Within M06-SX, neutral Li<sub>i</sub> in CrK<sub>3</sub>O<sub>8</sub> (I-42m, #121) (24-atom simulation cell) is found to have a calculated widest band gap in the vicinity of the Fermi level of 3.218 eV, a calculated energy gap between occupied and unoccupied states of 3.218 eV, a cell spin magnetic moment of 3 Bohr magnetons and a largest local magnetic moment (spin contribution) of 2.284 Bohr magnetons.

A neutral Br vacancy (site 2 of 2) in Cu2HgBr3I (Cm) (35-atom cell) was studied in DFT-HSE06, where its calculated widest band gap in the vicinity of the Fermi level equals 1.377 eV, its calculated energy gap between occupied and unoccupied states equals 0.297 eV, its cell spin magnetic moment equals 1 Bohr magnetons and its largest local magnetic moment (spin contribution) equals 0.175 Bohr magnetons.

Hf2GeSiO8 (Cmmm) was studied in optB86b-vdW, where its calculated widest band gap in the vicinity of the Fermi level equals 1.644 eV and its calculated energy gap between occupied and unoccupied states equals 1.644 eV.

BrClHTl (Cm, #8) was studied in rSCAN, where its calculated widest band gap in the vicinity of the Fermi level equals 3.912 eV and its calculated energy gap between occupied and unoccupied states equals 3.912 eV.

tetragonal BaO2 (I4/mmm) was studied in DFT-HSE06, where its calculated widest band gap in the vicinity of the Fermi level equals 3.816 eV and its calculated energy gap between occupied and unoccupied states equals 3.816 eV.

Within r2SCAN+rVV10, a neutral Sb-on-Ag antisite in FrRb2Ag3Sb2 (R-3m) (32-atom cell) (remark: doubtful: the moment doesn't fit the electron count, so bands are partly filled on this k-mesh) is found to have a calculated widest band gap in the vicinity of the Fermi level of 0.651 eV and a calculated energy gap between occupied and unoccupied states of 0.000 eV.

Within DFT-HSE06, Ga substituting for Ge in Li2CdGeO4 (Pmn21) (1 in 4) is found to have a calculated widest band gap in the vicinity of the Fermi level of 2.542 eV, a calculated energy gap between occupied and unoccupied states of 1.342 eV, a cell spin magnetic moment of 1 Bohr magnetons and a largest local magnetic moment (spin contribution) of 0.516 Bohr magnetons.

Within DFT-HSE06, neutral V<sub>O</sub> (1-fold site) in Cu<sub>2</sub>MoO<sub>5</sub> (C2/m, #12) (32-atom simulation cell) (remark: doubtful) is found to have a calculated widest band gap in the vicinity of the Fermi level of 0.890 eV, a calculated energy gap between occupied and unoccupied states of 0.890 eV, a cell spin magnetic moment of 2 Bohr magnetons and a largest local magnetic moment (spin contribution) of 0.719 Bohr magnetons.

Experimentally, CuGaTe2 (I-42d) has a band gap of 1.24 eV (300 K, p-type). Within DFT-HSE06, Cd substituting for Ga in chalcopyrite CuGaTe2 (I-42d) (1 in 10) is found to have a calculated widest band gap in the vicinity of the Fermi level of 1.265 eV and a calculated energy gap between occupied and unoccupied states of 0.000 eV.

Within BEEF-vdW, neutral V<sub>Na</sub> in AsNaSr (F-43m, #216) (24-atom simulation cell) is found to have a calculated widest band gap in the vicinity of the Fermi level of 1.221 eV and a calculated energy gap between occupied and unoccupied states of 0.000 eV.

O substituting for F (site 1 of 3) in a sheet of In3SeF7 (1 in 21) was studied in DFT-HSE06, where its calculated widest band gap in the vicinity of the Fermi level equals 3.713 eV, its calculated energy gap between occupied and unoccupied states equals 0.127 eV, its cell spin magnetic moment equals 1 Bohr magnetons and its largest local magnetic moment (spin contribution) equals 0.278 Bohr magnetons.

Within DSH, neutral F<sub>i</sub> in Mg<sub>5</sub>O<sub>6</sub>V (C2/m, #12) (36-atom simulation cell) (remark: doubtful) is found to have a calculated widest band gap in the vicinity of the Fermi level of 2.972 eV.

Mo<sub>3</sub>S<sub>7</sub>TeW (Pm, #6) was studied in SCAN+rVV10, where its calculated widest band gap in the vicinity of the Fermi level equals 0.673 eV and its calculated energy gap between occupied and unoccupied states equals 0.673 eV.

Hg2SSe (P3m1) was studied in PBE0, where its calculated widest band gap in the vicinity of the Fermi level equals 0.991 eV and its calculated energy gap between occupied and unoccupied states equals 0.991 eV.

Measurements on undoped S2Sn (P-3m1) find a band gap of 2.17 eV. Within r2SCAN+rVV10, Fe<sub>Sn</sub> (site 1 of 2) in S<sub>2</sub>Sn (R-3m, #166) (1-in-12 replacement) (remark: doubtful: the run may have ended in a false, metastable or unconverged electronic or spin state) is found to have a calculated widest band gap in the vicinity of the Fermi level of 0.395 eV and a calculated energy gap between occupied and unoccupied states of 0.000 eV.

Neutral V<sub>Mg</sub> in CdMgTe<sub>4</sub>Zn<sub>2</sub> (I-4, #82) (40-atom simulation cell) was studied in DFT-HSE06 (remark: doubtful: the k-mesh, or the interpolation on it, may be too coarse), where its calculated widest band gap in the vicinity of the Fermi level equals 2.036 eV.

A neutral F vacancy (site 2 of 3) in a sheet of MgV2O2F8 (26-atom cell) was studied in DFT-PBEsol, where its calculated widest band gap in the vicinity of the Fermi level equals 3.172 eV and its calculated energy gap between occupied and unoccupied states equals 0.029 eV.

CaIn2SnO6 (R3) was studied in DD-r2SCANH, where its calculated widest band gap in the vicinity of the Fermi level equals 4.242 eV and its calculated energy gap between occupied and unoccupied states equals 4.242 eV.

In<sub>6</sub>SSe<sub>3</sub>Te<sub>2</sub> (P3m1, #156) was studied in PBE0, where its calculated widest band gap in the vicinity of the Fermi level equals 1.602 eV and its calculated energy gap between occupied and unoccupied states equals 1.602 eV.

Within DFT-HSE06, neutral Ge<sub>i</sub> in ordered Sn<sub>0.5</sub>Ge<sub>0.5</sub>Se<sub>2</sub> (Pc, #7) (36-atom simulation cell) is found to have a calculated widest band gap in the vicinity of the Fermi level of 1.762 eV and a calculated energy gap between occupied and unoccupied states of 1.762 eV.

Li<sub>2</sub>NaSb (Fm-3m, #225) was studied in mBJ, where its calculated widest band gap in the vicinity of the Fermi level equals 1.481 eV and its calculated energy gap between occupied and unoccupied states equals 1.481 eV.

C<sub>5</sub>GeSi<sub>5</sub>Sn (P2, #3) was studied in DFT-r2SCAN, where its calculated widest band gap in the vicinity of the Fermi level equals 0.309 eV and its calculated energy gap between occupied and unoccupied states equals 0.309 eV.

Within DFT-r2SCAN, Ga<sub>Al</sub> in Al<sub>2</sub>BiO<sub>8</sub>Sb (Cmmm, #65) (1-in-4 replacement) is found to have a calculated widest band gap in the vicinity of the Fermi level of 1.188 eV and a calculated energy gap between occupied and unoccupied states of 0.900 eV.

In experiments on undoped O3TiZn (R-3), the band gap is 3.1 eV. Within DFT-HSE06, Re<sub>Zn</sub> in ilmenite-type O<sub>3</sub>TiZn (1-in-8 replacement) is found to have a calculated widest band gap in the vicinity of the Fermi level of 1.825 eV, a cell spin magnetic moment of 1 Bohr magnetons and a largest local magnetic moment (spin contribution) of 1.254 Bohr magnetons.